| formula | theory | remark | result |
|---|---|---|---|
| Cu3Au(111)/LiTaO3(10−10) interface | r²SCAN+rVV10 | this method failed a lab check: a work of adhesion's change between two substrates | interfacial work of separation 0.83 J m⁻²; metal–substrate work of adhesion Wa (not exceeding 2σ_metal) 0.83 J m⁻²; Young–Dupré contact angle 119 ° |
| P21/m Ir4Si5(001) on Fd-3m Ge(111) | r²SCAN+rVV10 | this method failed a lab check: work of separation | interfacial work of separation 2.40 J m⁻² |
| P21212 Pd7Se4(010) on Pm-3m Ba3SnO(100) | r²SCAN+rVV10 | - | interfacial work of separation 2.19 J m⁻²; minimum distance across the interface d_min 2.15 angstrom; work function difference (Pd7Se4 minus Ba3SnO) 2.30 eV |
| trigonal SrSb2O6(10-11) on monoclinic Ta2O5(100) | r²SCAN+rVV10 | - | interfacial work of separation 1.32 J m⁻²; minimum distance across the interface d_min 2.01 angstrom; interface dipole Δ -0.87 eV |
| bcc W(100) on rhombohedral Ba3Nb2O8(01-12) | r²SCAN+rVV10 | this method failed a lab check: work of separation | interfacial work of separation 1.42 J m⁻² |
| hexagonal WS2(0001) on hexagonal CdSe(10-10) | r²SCAN+rVV10 | - | interfacial work of separation 0.26 J m⁻²; minimum distance across the interface d_min 3.28 angstrom; interface dipole Δ -0.25 eV |
| fcc Au(111) on cubic MgTe2(100) | r²SCAN+rVV10 | this method failed a lab check: work of separation | interfacial work of separation 0.91 J m⁻² |
| Ta(110)/Ni2Si(100) interface | r²SCAN+rVV10 | this method failed its lab check | interfacial work of separation 4.49 J m⁻²; metal–substrate work of adhesion Wa (not exceeding 2σ_metal) 4.49 J m⁻²; Young–Dupré contact angle 55 ° |
| rhombohedral Al2O3(0001) on trigonal Tm2O2S(0001) | r²SCAN+rVV10 | - | interfacial work of separation 1.22 J m⁻²; minimum distance across the interface d_min 1.79 angstrom; interface dipole Δ -0.34 eV |
| tetragonal MoO2(100) on trigonal SrSb2O6(10-11) | r²SCAN+rVV10 | this method failed a lab check: work of separation | interfacial work of separation 1.30 J m⁻² |
| cubic LaSn3(100) on orthorhombic Ba2ZnAs2(010) | r²SCAN+rVV10 | this method failed a lab check: work of separation | interfacial work of separation 1.00 J m⁻² |
| trigonal CaZn2P2(0001) on trigonal HfS2(0001) | r²SCAN+rVV10 | - | interfacial work of separation 0.34 J m⁻²; minimum distance across the interface d_min 2.72 angstrom; interface dipole Δ -0.27 eV |